DFT results

formula & system & theory & remark & harmonic vibrational frequency (intensity-weighted average) [1/cm] & ω$_{harm}$ (D in place of H) [1/cm] \\
\hline
α-cristobalite SiO$_2$(101) with a single-silanol density of 4.9 nm⁻² & band of the umbrella of CH3 bonded to N (mixed with the antisymmetric deformation of CH3 bonded to N; 7 modes per cell) at the reacting site after the step Mg-O-H* + Hf(NMe2)4 → Mg-O-Hf(NMe2)3* + HNMe2 (earlier: MgCp2 binds at O-H and loses Cp as CpH, then H2O replaces the grafted group's Cp with OH, releasing CpH), 1.6 nm² surface cell & r2SCAN+rVV10 & such values missed their lab check in r2SCAN+rVV10; the product may have lower forms & 1452 & 1093 \\